DFT results

- Al3Sc in Pm-3m, randomly placed Ag atoms on Al sites, 2.9 per 100 lattice sites, or 4% of the Al sites: PBEsol typical d_NN(Ag–Ag) 5.20 Å, typical distance d(Ag–Sc) to the closest Sc atom 2.94 Å, typical distance d(Ag–Al) to the closest Al atom 2.84 Å, typical d_NN(Sc–Sc) 4.02 Å, typical distance d(Sc–Al) to the closest Al atom 2.87 Å, typical d_NN(Al–Al) 2.87 Å